DFT results

Compound & Space group & Functional & Average volume per atom [Å³ per atom] \\
\hline
Sn$_3$AuSr & I4mm & r²SCAN & 27.8 \\